Calculated properties

Calculations on the (101) surface of α-cristobalite SiO2 at an initial F coverage of 4.9 nm⁻² and an added HF coverage of 4.9 nm⁻² (1.63 nm² supercell) with r2SCAN+rVV10 (remark: a rebuilt layer, which a real surface needn't reach; from a provisional projection) yield a mean ICOHP of the intact back bonds to Si before the modification (lifted surface O bonded to 1 H of the added atoms) of -9.11 eV and a mean ICOHP of the intact back bonds to Si after the modification (lifted surface O bonded to 1 H of the added atoms) of -9.00 eV.